Crystal	Space group	Case	Functional	Remark	Result
clean Pt(111) surface versus an a-SiO2 surface with 4.1 OH groups per nm²	-	initial uptake of dimethylbis(methylcyclopentadienyl)hafnium with no inhibitor, precursor pressure of 10 Pa	transition-state theory on rev-vdW-DF2//r2SCAN+rVV10 (no better than guessing on published processes)	this method missed its lab check on sticking probabilities; first steps on ideal surfaces, not a film's selectivity; one patch of a glass that a learned potential made; the slab has a lower form; this approach missed its lab check on selectivity; uptake on Pt(111) may be too high	log10[uptake rate on Pt(111) / uptake rate on SiO2] at 150 °C 1.4; log10[uptake rate on Pt(111) / uptake rate on SiO2] at 250 °C 2.3; log10[uptake rate on Pt(111) / uptake rate on SiO2] at 350 °C 2.9
alpha-quartz silica	-	Ga-H pair (Ga_Si–H_i), charge 0, atom: O with 1 H at 0.98 Å, 1 Si at 1.68 Å and 1 Ga at 1.99 Å, 1.0 Å from the defect	r2SCAN ΔSCF	such values missed their lab check	change in oxygen 1s binding energy from its perfect-crystal value 1.75 eV; O 1s initial-state CLS vs. defect-free bulk 1.72 eV; final-state term of the O 1s CLS (referenced to the defect-free bulk) 0.03 eV
diamond cubic Si	Fd-3m	interstitial H next to interstitial O, charge 0, spin 1/2, about Cs symmetry, nucleus: Si with 4 Si at 2.35 to 2.36 Å, 5.68 Å from the atom with the most spin, mean of 2 alike	hybrid DFT (HSE06)	this charge is never the stable one; probably depends on the cell's size	atomic spin population (Voronoi partitioning) 0.017 electrons; s-projected spin magnetization within the atom's PAW sphere 0.004 electrons; PAW-sphere p spin population of the atom 0.004 electrons
gas-phase dissociative ionization e⁻ + GaCl2(OSiMe3) → GaCl(OSiMe3) + Cl⁺ + 2 e⁻	-	-	PBE0-D3(BJ)//ωB97X-D3(BJ)	not checked against measurements	reaction threshold energy from thermochemistry at 0 K 17.14 eV
low-density amorphous structure of InGaZnO4 at 5.24 grams per cubic centimetre	-	Ga atom (bonded to 4 O; 3.43 Å from the defect) at an O vacancy (charge +2; the missing O was bonded to 1 Ga and 2 Zn; nearest metals Zn at 2.1 Å, Zn at 3.1 Å, Zn at 3.3 Å, Zn at 3.4 Å and In at 3.4 Å)	DFT (r2SCAN)	such values missed their lab check; a learned potential made the glass; includes a lasting rearrangement of the glass	C_Q (e²qQ/h) of ⁷¹Ga -8.2 MHz; quadrupolar asymmetry parameter ηQ 0.83
hydroxylated alpha-phase Al2O3 (0001) with 15.3 × 10¹⁴ bridging OH groups per cm²	-	surface Al atom (bonded to 5 O; 1.4 Å below the adsorbate-free surface's top heavy atom) beside intact adsorbed MoF6, θ = 0.73 nm⁻²	r2SCAN ΔSCF on r2SCAN+rVV10 geometries	its lab check passed, but had no case like this; its calibration, in a metal, may not carry over; a bond of the surface opens	Al 2p3/2 core-level binding energy (CLBE, from the surface's pre-adsorption vacuum level, aligned to one measured peak) 77.99 eV
amorphous In-Ga-Zn-O (In:Ga:Zn = 1:4:1)	-	O atom (bonded to 3 Ga; 2.95 Å from the defect) at an O vacancy holding one H (charge -1; as H on metal; the missing O was bonded to 3 Ga; nearest metals Ga at 1.8 Å, Ga at 2.0 Å, Ga at 2.3 Å, In at 2.8 Å and Ga at 2.9 Å)	HSE06 on r2SCAN geometries	such values missed their lab check; a learned potential made the glass; metals trap two of the electrons, and in HSE06 such forms are almost never as stable as charge +1; includes a lasting rearrangement of the glass	nuclear quadrupole coupling constant C_Q of ¹⁷O 5.87 MHz
Pbcn ZrO2 (111) slab in vacuum (8 cation layers)	-	Miller indices referred to a 5.0 × 5.6 × 5.2 Å cell, clean surface	r2SCAN+rVV10	not checked against measurements; the Pbcn crystal isn't quite a minimum; it may have no barrier to the lower form; only metastable	average nearest-neighbour bond length in cation plane 1 counted inwards from the surface (mean of upper and lower faces) 2.067 Å; average nearest-neighbour bond length in cation plane 2 counted inwards from the surface (mean of upper and lower faces) 2.096 Å; average nearest-neighbour bond length in cation plane 3 counted inwards from the surface (mean of upper and lower faces) 2.095 Å; average nearest-neighbour bond length in cation plane 4 counted inwards from the surface (mean of upper and lower faces) 2.096 Å
Mo(110), with half a layer of O in threefold hollows (2×1)	-	Mo atom (bonded to 6 F) of intact adsorbed MoF6, coverage 0.89 per nm²	PBEsol ΔSCF on r2SCAN+rVV10 geometries	not checked against measurements; partly dissociated, with a bond stretched by over 18%; at best metastable, as a reacted form is lower; a bond of the surface opens; about the mean of a spin-split line; less sure for a transition metal in a compound	Mo 3d5/2 BE shift from Mo with 6 bonded F neighbors in MoF6 vapor (WF of the adsorbate-free surface added) -8.16 eV
bare Ta(110)	-	ordered monolayer of the thiol C4H10S (R-SH → RS* + ½ H2, R = butyl), 4.35 molecules per nm², 1 per cell	rev-vdW-DF2	this kind of calculation missed its lab check	adlayer thickness from the outermost atom of the uncoated surface to that of the adsorbates, disregarding hydrogen 6.2 Å
product complex (PC) for the ligand exchange TaCl5(g) + Al(C2H5)3(g) → Ta(C2H5)Cl4(g) + Al(C2H5)2Cl(g)	-	singlet spin state	r2SCAN-D4//ωB97X-D3(BJ)	not checked against measurements	enthalpy relative to the separated reactants at 298 K -117.3 kJ mol⁻¹
reaction SiFCl2I(g) → SiCl2I(g) + F(g)	-	-	PBE0-D3(BJ)//ωB97X-D3(BJ)	not checked against measurements	BDE at 0 K 6.17 eV
tetragonal NiGa5	I4/mcm, No. 140	r2SCAN-relaxed structure	LAK + Boltzmann transport with a constant mean free path	the same calculation in r2SCAN missed its lab check; the mean Hall coefficient's sign depends on the scattering that is assumed; so anisotropic that a polycrystal's value can lie far from the mean	ordinary RH at 295 K (H ∥ a, low-field limit, negative if electron-like) -0.323 ×10⁻¹⁰ m³/C; ordinary weak-field Hall coefficient at 295 K with the field along the c axis (negative for electron-like carriers) -7.09 ×10⁻¹⁰ m³/C; orientationally averaged weak-field ordinary Hall coefficient at 295 K -2.58 ×10⁻¹⁰ m³/C
aqueous [Ni(C2H6O2)(H2O)4]²⁺	-	octahedral, triplet, ligand bound by 2 alcohol OH, protonated at coordinated alcohol O ×2; ligand, in any protonation state: ethylene glycol	B3LYP-D4/C-PCM with 12 explicit outer waters	-	mean bond length from Ni to the ligand's alcohol OH 2.123 Å; average Ni–OH₂ bond length 2.091 Å; count of donated hydrogen bonds to outer-sphere water 10; no. of H-bonds accepted from outer H₂O 4
pristine (0001) face of beta-Si3N4	-	band of the C-H stretch of CH3 bonded to N (the highest in wavenumber of 3 such; one mode per cell) at the reacting site after the step Hf(NEtMe)4 → Hf(NEtMe)3* + NEtMe*, cell covering 1.5 square nanometres	rev-vdW-DF2	the product may have lower forms	bond length averaged over the stretching bonds 1.098 Å
free-standing (100) slab of monoclinic (P21/c) HfO2 with 6 cation layers	-	1×2 lateral cell, bare surfaces	r2SCAN+rVV10	not checked against measurements	average nearest-neighbour bond length in cation plane 1 counted inwards from the surface (mean of upper and lower faces) 2.074 Å; average nearest-neighbour bond length in cation plane 2 counted inwards from the surface (mean of upper and lower faces) 2.121 Å; average nearest-neighbour bond length in cation plane 3 counted inwards from the surface (mean of upper and lower faces) 2.126 Å
dissociative ionization of gaseous Mn(OH) to Mn + OH⁺ + 2 e⁻ by electron impact	-	-	r2SCAN-D4//ωB97X-D3(BJ)	not checked against measurements	reaction threshold energy from thermochemistry at 0 K 16.80 eV
interstitial B at the metastable form of the coincidence interface of Al-terminated θ-CuAl2(001) with Ta-terminated WC-type TaN(0001)	-	one solute per 1.08 nm² of interface, lattice-matched at 3:15 surface cells with a 15° twist, mismatch strain of 0.1% and -3.7% taken up by TaN	RPBE	the same calculation in r2SCAN missed its lab check; an idealized interface, with no sites tried inside the TaN; the clean interface may be only metastable; the fracture surfaces are metastable; the conductor would break within itself first	ΔW_sep per solute atom (Rice-Wang), solute on the TaN fracture surface, negative for embrittlement 0.19 eV
appearance of Cl⁺ from gaseous GaCl2 under electron impact (co-products: GaCl + 2 e⁻)	-	-	B2GP-PLYP-D3(BJ)//ωB97X-D3(BJ)	not checked against measurements	reaction threshold energy from thermochemistry at 0 K 14.89 eV
reaction CO2* → CO* + O* on Al-terminated RuAl(100) precovered with 16.7 O per nm²	-	1.07 nm² of surface per periodic cell	rev-vdW-DF2	the layer has a lower arrangement that the search missed; the surface itself rearranges; the layer rearranges into a lower form than its reference; a reactant or product has no intact minimum	O-C separation at the saddle point for the dissociating bond 1.55 Å; magnitude of the TS imaginary frequency with the slab atoms held fixed 171 cm⁻¹; q_ads(TS), net Bader charge -1.60 e
product complex of the gas-phase reaction Hf(CH3)2Cp2 + SiF(OSiH3)3 → Hf(CH3)Cp2F + Si(CH3)(OSiH3)3	-	singlet; second reactant: a molecular model of a fluoride; surface modeled: silica	r2SCAN-D4//ωB97X-D3(BJ)	not checked against measurements	enthalpy relative to the separated reactants at 298 K -108.3 kJ mol⁻¹
the gas-phase reaction Ge(GeH3)Cl3 → GeCl3 + GeH3	-	-	PBE0-D3(BJ)	-	Ge-Ge distance to the leaving ligand in the reactant 2.415 Å; sum of Wiberg-Mayer bond orders to the leaving ligand 0.88; relaxed stretching force constant of the bond being broken 152 N/m; total Bader charge of the departing ligand in the reactant complex 0.22 e; electronic dissociation energy with fragments kept at their geometries in the reactant 283 kJ mol⁻¹
the reaction Al(CH3)* → Al* + CH3* on Al/Ni-terminated NiAl(110) precovered with 12.8 Al per nm²	-	0.94 nm² cell	harmonic transition-state theory on r2SCAN+rVV10//rev-vdW-DF2	the same calculation in rev-vdW-DF2 missed its lab check on clean surfaces' barriers	decadic logarithm of the forward rate coefficient in s⁻¹ at 200 °C 4.9; decadic logarithm of the forward rate coefficient in s⁻¹ at 300 °C 6.2; decadic logarithm of the forward rate coefficient in s⁻¹ at 400 °C 7.0
aniline adsorbed on hydroxylated β-Ga2O3(010), with 5.8 terminal OH and 5.8 bridging OH per nm²	-	0.73 intact molecules per nm²	r2SCAN+rVV10	not checked against measurements	adsorption energy (negative if bound) -1.23 eV